First-principles data

baddeleyite-type hafnium dioxide, Na atom occupying a Hf lattice site, net spin 0 μB at charge -1 and 1 μB at charge -2 | HISS (remark: one charge is never the lowest (negative U); this method missed its lab check) | (-/2-) defect level above the top of the valence band 2.16 eV | (-/2-) defect level below the bottom of the conduction band 4.42 eV
3C-carborundum, Bi atom occupying a C lattice site | r2SCAN with HSE06 band edges (remark: spin-orbit coupling matters here, and is left out; this method missed its lab check) | (2+/+) defect level above the top of the valence band 0.34 eV | (2+/+) defect level below the bottom of the conduction band 1.89 eV